First-principles data

compound & case & method & remark & minimum bond distance r$_{min}$(Ru–Ru) [angstrom] & longest Ru–Ru bond length [angstrom] & Ru–Cl bond length to the adsorbate [angstrom] \\
\hline
Ru(0001) with one hcp-bound O atom per four top-layer Ru atoms (2×2 periodicity) & surface Ru atom (bonded to 9 Ru, and to Cl of the adsorbate; 1.2 Å below the adsorbate-free surface's top heavy atom; one of 3 alike) beside reacted WOCl4 (split into Cl3OW (on O and Ru) and Cl (on Ru)), 0.99 nm⁻² coverage & r2SCAN+rVV10 & other products may be lower & 2.58 & 2.72 & 2.47 \\